Task: estimate the r2SCAN result for a Pb/SiO2 stack (remark: a learned potential made the glass).
Answer: effective work function 3.82 eV, work function of the parted electrode 3.86 eV and unrelaxed work of separation 0.042 J/m²

Q: What does r2SCAN give for an Y/HfSiO4 stack (remark: a learned potential made the glass; this method failed a lab check: effective work function on HfO₂)?
A: The effective work function is 3.68 eV.

Task: estimate the r2SCAN result for a Ta3Pt/ZrO2 stack (remark: a learned potential made the glass; this method failed a lab check: effective work function on HfO₂).
Answer: effective work function 3.91 eV

Q: What does r2SCAN give for an Ir3Y/HfO2 stack (remark: a learned potential made the glass; this method failed a lab check: effective work function on HfO₂)?
A: The effective work function is 3.98 eV.

Task: estimate the r2SCAN result for CoSc on amorphous HfO2 (remark: a learned potential made the glass; this method failed a lab check: effective work function on HfO₂).
Answer: effective work function 3.37 eV

Q: What does r2SCAN give for AgCd on amorphous ZrO2 (remark: a learned potential made the glass; this method failed a lab check: effective work function on HfO₂)?
A: The effective work function is 3.95 eV.

Q: What does r2SCAN give for an Ir3Co/HfO2 stack (remark: a learned potential made the glass; this method failed a lab check: effective work function on HfO₂)?
A: The effective work function is 4.69 eV.

Q: What does r2SCAN give for a W3Re/SiO2 stack (remark: a learned potential made the glass)?
A: The effective work function is 4.23 eV, the work function of the parted electrode is 4.28 eV and the unrelaxed work of separation is 1.80 J/m².

Q: What does r2SCAN give for a Sb3Al/Al2O3 stack (remark: a learned potential made the glass; this method failed a lab check: effective work function on HfO₂)?
A: The effective work function is 4.30 eV.

Q: What does r2SCAN give for Ta3Cr on amorphous ZrO2 (remark: a learned potential made the glass; this method failed a lab check: effective work function on HfO₂)?
A: The effective work function is 3.89 eV.

Q: What does r2SCAN give for an IrNb/ZrO2 stack (remark: a learned potential made the glass; this method failed a lab check: effective work function on HfO₂)?
A: The effective work function is 4.21 eV.

Task: estimate the r2SCAN result for TaY on amorphous HfO2 (remark: a learned potential made the glass; this method failed a lab check: effective work function on HfO₂).
Answer: effective work function 3.31 eV

Task: estimate the r2SCAN result for Rh on amorphous HfSiO4 (remark: a learned potential made the glass; this method failed a lab check: effective work function on HfO₂).
Answer: effective work function 5.09 eV

Q: What does r2SCAN give for an Ir3Co/HfSiO4 stack (remark: a learned potential made the glass; this method failed a lab check: effective work function on HfO₂)?
A: The effective work function is 5.13 eV.

Task: estimate the r2SCAN result for a CaIn/Al2O3 stack (remark: a learned potential made the glass; this method failed a lab check: effective work function on HfO₂).
Answer: effective work function 3.34 eV

Q: What does r2SCAN give for a Rh/ZrO2 stack (remark: a learned potential made the glass; this method failed a lab check: effective work function on HfO₂)?
A: The effective work function is 4.76 eV.

Task: estimate the r2SCAN result for Ir3Ru on amorphous Al2O3 (remark: a learned potential made the glass; this method failed a lab check: effective work function on HfO₂).
Answer: effective work function 5.00 eV

Q: What does r2SCAN give for a LaTa/HfO2 stack (remark: a learned potential made the glass; this method failed a lab check: effective work function on HfO₂)?
A: The effective work function is 3.32 eV.

Q: What does r2SCAN give for an Al3Mo/ZrO2 stack (remark: a learned potential made the glass; this method failed a lab check: effective work function on HfO₂)?
A: The effective work function is 3.74 eV.

Q: What does r2SCAN give for ZrSi on amorphous HfO2 (remark: a learned potential made the glass; this method failed a lab check: effective work function on HfO₂)?
A: The effective work function is 3.68 eV.

Q: What does r2SCAN give for a La3Hf/HfO2 stack (remark: a learned potential made the glass; this method failed a lab check: effective work function on HfO₂)?
A: The effective work function is 3.33 eV.

Task: estimate the r2SCAN result for Ti3Sr on amorphous SiO2 (remark: a learned potential made the glass).
Answer: effective work function 2.65 eV, work function of the parted electrode 2.46 eV and unrelaxed work of separation 2.60 J/m²

Q: What does r2SCAN give for a Ti3Cu/ZrO2 stack (remark: a learned potential made the glass; this method failed a lab check: effective work function on HfO₂)?
A: The effective work function is 3.81 eV.

Task: estimate the r2SCAN result for a HfRu/SiO2 stack (remark: a learned potential made the glass).
Answer: effective work function 3.81 eV, work function of the parted electrode 3.52 eV and unrelaxed work of separation 1.98 J/m²

Q: What does r2SCAN give for an Os3Mo/HfO2 stack (remark: a learned potential made the glass; this method failed a lab check: effective work function on HfO₂)?
A: The effective work function is 4.21 eV.

Task: estimate the r2SCAN result for an In3Sn/Al2O3 stack (remark: a learned potential made the glass; this method failed a lab check: effective work function on HfO₂).
Answer: effective work function 3.95 eV

Q: What does r2SCAN give for an Al3Ga/HfSiO4 stack (remark: a learned potential made the glass; this method failed a lab check: effective work function on HfO₂)?
A: The effective work function is 4.02 eV.

Task: estimate the r2SCAN result for a BiHf/ZrO2 stack (remark: a learned potential made the glass; this method failed a lab check: effective work function on HfO₂).
Answer: effective work function 3.65 eV

Q: What does r2SCAN give for a MoTi/SiO2 stack (remark: a learned potential made the glass)?
A: The effective work function is 3.86 eV, the work function of the parted electrode is 3.61 eV and the unrelaxed work of separation is 2.85 J/m².

Task: estimate the r2SCAN result for AlMo on amorphous ZrO2 (remark: a learned potential made the glass; this method failed a lab check: effective work function on HfO₂).
Answer: effective work function 3.77 eV

Task: estimate the r2SCAN result for a Ta3Rh/SiO2 stack (remark: a learned potential made the glass).
Answer: effective work function 3.98 eV, work function of the parted electrode 4.02 eV and unrelaxed work of separation 1.87 J/m²

Task: estimate the r2SCAN result for a PtSr/Al2O3 stack (remark: a learned potential made the glass; this method failed a lab check: effective work function on HfO₂).
Answer: effective work function 3.35 eV